Simulation summary

At the DD-PBE0 level, O-site vacancy in 5:1 In:Sb amorphous oxide (cation atomic ratio) (Fermi level at the conduction band edge, relative to ½O2) (remark: a learned potential made the glass; not checked against measurements; some of its traps are shallow in r2SCAN, and may ionise in a larger cell; at some sites another trap is over 1 eV lower) shows a standard deviation over sites of the formation energy (charge 0) of 0.47 eV.
At the DD-PBE0 level, an H-occupied O vacancy in amorphous In-W oxide with In:W = 14:1 (n-type limit (EF at the CBM), references ½O2 and ½H2) (remark: a learned potential made the glass; not checked against measurements; single trapped electrons weren't searched, and may be lower in hybrids) shows a standard deviation over sites of the formation energy (charge +1) of 0.37 eV.
At the DD-PBE0 level, H at an interstitial site in amorphous In-Ge oxide (In:Ge = 5:1 at. ratio) (Fermi level at the conduction band edge, relative to ½H2) (remark: a learned potential made the glass; not checked against measurements; some of its traps are shallow in r2SCAN, and may ionise in a larger cell) shows a standard deviation over sites of the formation energy (charge -1) of 0.39 eV.
At the HSE level, H at an interstitial site in amorphous Ga-Sn oxide (Ga:Sn = 1:1 at. ratio) (Fermi level at the conduction band edge, relative to ½H2) (remark: a learned potential made the glass; not checked against measurements; some of its traps are shallow in r2SCAN, and may ionise in a larger cell) shows a standard deviation over sites of the formation energy (charge -1) of 0.40 eV.
According to r²SCAN, O-site N in amorphous In-Ga mixed oxide ([In]:[Ga] = 1:5) (n-type limit (EF at the CBM), references ½N2 and ½O2) (remark: a learned potential made the glass; not checked against measurements, and a related check on crystals missed; a single hole may be bound too weakly) has a standard deviation over sites of the formation energy (charge 0) of 0.22 eV.
At the r²SCAN level, O at an interstitial site in amorphous In-Zn oxide (In:Zn = 2:1 at. ratio) (Fermi level at the conduction band edge, relative to ½O2) (remark: a learned potential made the glass; not checked against measurements, and a related check on crystals missed) shows a standard deviation over sites of the formation energy (charge -2) of 0.28 eV.